Simulation summary

crystal & space group & system & functional & remark & result \\
\hline
Ag2 Cd1 S1 Se3 Sn1 & #8 & - & r²SCAN+rVV10 & - & bulk modulus B_0 53 GPa \\
Ga1 Hf2 & #140 & (103) surface & DFT (r2SCAN) & - & surface formation energy 2.2 J/m2 \\
Ir2 Si3 Y3 & #63 & - & DFT (r2SCAN) & - & D_calc 8.03 g/cc; energy relative to competing phases 9 meV per atom; atomisation energy per atom 6.15 eV per atom; D(E_F) 0.45 per eV per atom \\
La3Mn2Sb3O14 & R-3m & - & hybrid DFT (HSE06) & - & formation energy from the elements -2.4 eV per atom \\
Hf1 Ru2 Ti1 & #225 & - & DFT (r2SCAN) & - & magnetic moment per atom 0.0 μB/atom \\
Ni2 Ta1 Te2 & #62 & - & r²SCAN+rVV10 & - & D_calc 9.30 g/cc; energy relative to competing phases 3 meV per atom; atomisation energy per atom 5.02 eV per atom; D(E_F) 0.46 per eV per atom \\
In2AsSe & P-3m1 & no spin & r²SCAN+rVV10 & - & D_calc 5.47 g/cc; atomisation energy per atom 3.22 eV per atom \\
antifluorite Na2O & - & - & DFT (r2SCAN) & - & shear modulus G 34.8 GPa; modulus of elasticity 85.5 GPa \\
Ta2Cr3B4 & P21/c & - & DFT (r2SCAN) & - & cell volume per atom 10 Å³ per atom \\
Ag1 F4 Na1 & #140 & - & hybrid DFT (HSE06) & - & theoretical direct gap E_g^dir 3.52 eV \\
Ca1 Ni3 Zn2 & #191 & (11-21) surface, non-spin-polarized & DFT (r2SCAN) & - & electron work function 3.9 eV \\
Hf1 Mg1 O3 & #161 & (11-20) surface & DFT (r2SCAN) & - & valence band maximum below the vacuum level 6.8 eV \\
Pt2 S1 Se1 & #115 & - & HSE06, with r²SCAN's spin-orbit correction & - & theoretical absorber band gap in the cell 1.35 eV \\
Ba1 La2 S4 & #122 & (321) surface & DFT (r2SCAN) & - & surface formation energy 0.7 J/m2 \\
CaNiAs2 & Cmcm & - & DFT (r2SCAN) & - & cell volume per atom 19 Å³ per atom \\
Na2Cu2Si4O11·2H2O & #2 & - & a test of r²SCAN+rVV10's magnetic order (no splitting calculated) & not an altermagnet & HSE06 mean altermagnetic band splitting 0.000 eV \\
Cl2 F1 H1 Sr2 & #129 & - & hybrid DFT (HSE06) & - & theoretical E_g 5.3 eV \\
ScTaC & Pmmn & - & the RPA on formation and cohesion (on r²SCAN's orbitals) & - & cohesive energy E_coh from ACFDT-RPA 7.00 eV per atom; RPA energy of formation ΔE_f -0.63 eV per atom \\
Cu2B2SeS3 & C2 & - & DFT (r2SCAN) & - & shear modulus G 64 GPa; modulus of elasticity 163 GPa \\
Cr1 K3 O4 & #42 & - & hybrid DFT (HSE06) & the magnetic order is undecided & magnetic moment per atom 0.0 μB/atom \\
HfTiZnN & Cmcm & - & r²SCAN+DMFT at 600 K with a fixed double counting, paramagnetic & - & band gap of the paramagnetic state from DMFT 0.0 eV; DMFT mass renormalization 1.09; linear specific-heat coefficient γ (DMFT, per f.u.) 4.5 mJ/(mol K²); largest unscreened (instantaneous) local moment along one axis within DMFT 1.52 μB; largest persistent on-site moment along one axis in the paramagnetic DMFT solution 0.08 μB \\
Gd1 In1 O3 & #185 & - & hybrid DFT (HSE06) & - & E (HSE06) 169 GPa; shear modulus G 64.3 GPa; bulk modulus (K) 154 GPa; G_min 56.6 GPa \\
cubic antiperovskite Mg3SbN & - & - & DFT (r2SCAN) & - & cell volume per atom 16 Å³ per atom \\
Co1 V1 & #221 & - & DFT (r2SCAN) & - & cell volume per atom 12 Å³ per atom \\
Ag1 Ga1 Ge1 Te4 & #82 & - & r²SCAN+rVV10 & - & magnetic moment per atom 0.0 μB/atom \\
ilmenite-type CuVO3 & #148 & - & r²SCAN+rVV10 & - & bulk modulus B_0 178 GPa \\
Al1 Ca1 O4 Y1 & #39 & - & DFT (r2SCAN) & - & shear modulus G 104 GPa; modulus of elasticity 259 GPa \\
Fe2Co & I4/mmm & (105) surface & DFT (r2SCAN) & - & surface formation energy 2.8 J/m2 \\
Ga4 Hf2 Ti3 & #14 & - & DFT (r2SCAN) & the magnetic order is undecided & largest site-resolved magnetic moment 0.90 μB; magnetization 0.00 T; absolute spin polarisation at the Fermi level 0.00 %; ferromagnetic stabilization energy relative to the lowest competing magnetic order -7 meV per magnetic atom \\
antiperovskite Eu3PbO & - & - & DFT (r2SCAN) & - & D_calc 8.85 g/cc; energy relative to competing phases -71 meV per atom; atomisation energy per atom 4.14 eV per atom; D(E_F) 0.39 per eV per atom \\
As4 Mn3 Rh1 & #10 & - & DFT (r2SCAN) & - & bulk modulus B_0 90 GPa \\
Li2 Pd1 & #191 & - & the RPA on formation and cohesion (on r²SCAN's orbitals) & - & cohesive energy E_coh from ACFDT-RPA 2.49 eV per atom; RPA energy of formation ΔE_f -0.34 eV per atom \\